Calculations on a Zn atom (bonded to 4 O at 1.91 to 2.11 Å) in amorphous oxide of Ga and Zn in the atomic ratio 1:1 (defect-free, quenched sample 5) with r²SCAN with semicore states (remark: such values missed their lab check; a learned potential made the glass) yield a quadrupole coupling C_Q of ⁶⁷Zn of 34.7 MHz.
Calculations on an unsupported nanowire of diameter 0.94 nm with its axis along [110], made of Al3Ti (I4/mmm) (D022 structure, 24 atoms per repeat, as Al18Ti6) with RPBE on rescaled r²SCAN geometries yield a largest atomic magnetic moment of 1.09 μB, a lowest atomic magnetic moment (negative if opposed to the largest) of 0.00 μB and a net sum of the atomic magnetic moments (per 24-atom cell) of 4.38 μB.
With r2SCAN, we obtain for a Ga atom (bonded to 5 O; 3.78 Å from the defect) at interstitial H (charge -1; as H on metal; nearest metals Ga at 1.6 Å, In at 2.5 Å, Ga at 2.7 Å, Ga at 2.8 Å and In at 3.5 Å) in amorphous In-Ga oxide (In:Ga = 1:2) (remark: not checked against measurements; a learned potential made the glass; usually not the lowest form at this charge; includes a lasting rearrangement of the glass; without the cell's charged background, about 0.2 eV higher per unit of positive charge; with the core hole its sign may differ) an initial-state Ga 1s binding-energy shift (relative to its element's mean in the defect-free film) of -0.16 eV and an initial-state Ga 1s binding-energy shift (relative to the same atom without the defect) of 0.08 eV.
Calculations on Fe on N's site in TiTaN2 (I41/amd) (an ordered alloy) with r2SCAN (remark: not checked against measurements) yield a solution energy (against bulk Fe and N2) of 5.63 eV.